Simulation summary

DFT-r2SCAN run on amorphous InGaZnO4, In atom (bonded to 6 O; 3.57 Å from the defect) at an O vacancy holding one H (charge -1; as H on metal; the missing O was bonded to 1 In and 3 Ga; nearest metals Ga at 2.0 Å, Ga at 2.2 Å, Ga at 2.5 Å, In at 2.5 Å and In at 2.9 Å) (remark: such values missed their lab check, which had only other elements; a learned potential made the glass; metals trap two of the electrons, and in HSE06 such forms are almost never as stable as charge +1) finished: quadrupole coupling constant C_Q of ¹¹⁵In = 211 MHz, asymmetry ηQ of the quadrupole coupling tensor = 0.44